DFT results

| Crystal | Space group | System | Functional | Remark | Result |
|---|---|---|---|---|---|
| tetragonal AgCuHgSiS4 | I-4, no. 82 | Ag vacancy (V_Ag) | r²SCAN with HSE06 band edges | - | E(-1/0) - E_VBM 0.06 eV; E_CBM - E(-1/0) 1.40 eV |
| monoclinic TeSeO4 | Cc, no. 9 | Sb atom occupying a Te lattice site (Sb_Te) | HSE06 | - | E(-1/+1) - E_VBM 1.42 eV; E_CBM - E(-1/+1) 2.77 eV |
| monoclinic Sr2V2O7 (strontium pyrovanadate) | C2/m, no. 12 | W atom occupying a vanadium lattice site (W_V) | r²SCAN with HSE06 band edges | - | E(0/+1) - E_VBM 3.81 eV; E_CBM - E(0/+1) 1.09 eV |
| tetragonal scheelite bismuth vanadate | I4_1/a, no. 88 | Si atom occupying a vanadium lattice site (Si_V) | r²SCAN with HSE06 band edges | further charges may be stable | E(-1/+1) - E_VBM 0.38 eV; E_CBM - E(-1/+1) 2.91 eV |